Simulation summary

1. triclinic Ge1 P2 Se6 Sn1 (space group P1): a switching path (energies and Berry phases in r2SCAN+rVV10) intrinsic coercive field 17.5 MV/cm
2. rhombohedral Na2 O6 Ta1 V1 (space group R3): a switching path (energies and Berry phases in r2SCAN) intrinsic coercive field 7.3 MV/cm